Simulation summary

| compound | space group | theory | remark | ΔE_mix vs. I4mm SrCaZnN2 and I4mm SrMgZnN2 [meV/atom] |
|---|---|---|---|---|
| Sr2CaMgZn2N4 | Amm2, #38 | optB86b-vdW | doubtful: the cell and its end members may not have kept one structure | 4.258 |